crystal, symmetry, system, functional, remark, surface energy [J/m2]
YAuSi, P-62m, "(10-10) surface, 12.0 Å film", TM, doubtful: it includes the strain energy of another functional's geometry, 1.82
(11-20)-oriented BeNaP surface, "P-6m2, #187", 20.1 Å thick, hybrid DFT (HSE06), -, 0.97
(110)-oriented ordered Ba0.8Sr0.2Zn surface, "P4/mmm, #123", 11.2 Å thick, DFT-LDA, -, 0.80
Hf2GaC, P63/mmc, "(11-20) surface, 6.5 Å film", hybrid DFT (HSE06), doubtful: it includes the strain energy of another functional's geometry, 2.41
(11-20)-oriented Cl6NaTl2Y surface, "R-3, #148", 3.8 Å thick, DFT (r2SCAN), -, 0.34
(001)-oriented BaNiSb surface, "P213, #198", 3.4 Å thick, DFT (r2SCAN), -, 0.66
(110)-oriented AlLaZn surface, "C2/m, #12", 7.9 Å thick, DFT (PBEsol), -, 1.43
(10-10)-oriented Co3GaSc2 surface, "P63/mmc, #194", 8.6 Å thick, hybrid DFT (HSE06), doubtful: it includes the strain energy of another functional's geometry, 1.71
(10-10)-oriented C3NbTa2 surface, "P-3m1, #164", 5.4 Å thick, PET-OMAD-S (machine-learned potential), -, 3.65
Ti2PdCu2, P4/nmm, "(110) surface, 6.7 Å film", PET-MAD-S 1.6 (machine-learned potential), -, 1.89
(100)-oriented FeO4S surface, "Pmn21, #31", 5.9 Å thick, DFT (r2SCAN), not the ground state, 0.46
(11-20)-oriented As4HgIn4Se surface, "R3m, #160", 8.6 Å thick, DFT (r2SCAN), -, 0.47
BaSr4Ca, P4/mmm, "(110) surface, 13.3 Å film", HSEsol, doubtful: it includes the strain energy of another functional's geometry, 0.37
(010)-oriented Ni2Si2TiW surface, "P21/m, #11", 7.2 Å thick, hybrid DFT (HSE06), doubtful: it includes the strain energy of another functional's geometry, 2.82
(010)-oriented B4Mo2NbV surface, "Amm2, #38", 7.9 Å thick, MACE-MPA-0 (machine-learned potential), -, 3.39
(11-20)-oriented Cd2Hg2MgTe5 surface, "R3m, #160", 6.9 Å thick, DFT (PBEsol), -, 0.27
(100)-oriented AgRh2Sn2 surface, "P4/mbm, #127", 11.3 Å thick, BEEF-vdW, doubtful: it includes the strain energy of another functional's geometry, 1.33
(100)-oriented MoNbO4 surface, "I-4m2, #119", 7.9 Å thick, rev-vdW-DF2, doubtful: it includes the strain energy of another functional's geometry, 1.38
(010)-oriented AgBrH3N surface, "P21/m, #11", 8.9 Å thick, hybrid DFT (HSE06), -, 0.07
(100)-oriented BIr surface, "P4/nmm, #129", 4.3 Å thick, DFT (PBEsol), -, 2.66
Y6In2N, Fm-3m, "(111) surface, 16.6 Å film", PET-OMat-S (machine-learned potential), -, 0.88
(110)-oriented L21 GeRu2Ti surface, -, 10.6 Å thick, WC, doubtful: it includes the strain energy of another functional's geometry, 2.44
(11-20)-oriented CaOSZn surface, "P63mc, #186", 5.6 Å thick, SevenNet-l3i5 (machine-learned potential), -, 0.73
(110)-oriented AgLa5Zn4 surface, "P4/mmm, #123", 10.5 Å thick, hybrid DFT (HSE06), doubtful: it includes the strain energy of another functional's geometry, 0.81
(010)-oriented HfNbNiSi2 surface, "C2/m, #12", 5.7 Å thick, N12, doubtful: it includes the strain energy of another functional's geometry, 2.90
(110)-oriented GeRh2SiSr surface, "P4/nmm, #129", 4.2 Å thick, hybrid DFT (HSE06), doubtful: it includes the strain energy of another functional's geometry, 1.10
CdHg4SSe4, Imm2, "(010) surface, 8.6 Å film", DFT (PBEsol), -, 0.22
BaCu2Al, Pmmn, "(010) surface, 10.4 Å film", TM, doubtful: it includes the strain energy of another functional's geometry, 1.11
(001)-oriented Au2Ge4Y3 surface, "C2/m, #12", 16.0 Å thick, PET-MAD-S 1.6 (machine-learned potential), -, 0.92
(110)-oriented Mo2RhV3 surface, "P4/mmm, #123", 6.4 Å thick, hybrid DFT (HSE06), doubtful: it includes the strain energy of another functional's geometry, 2.95
(100)-oriented CaCs2I4 surface, "I4/mmm, #139", 9.1 Å thick, DFT (r2SCAN), -, 0.13
(100)-oriented KNa2O4V surface, "I-42m, #121", 8.6 Å thick, PET-OMat-S+D3(BJ) (machine-learned potential), -, 0.73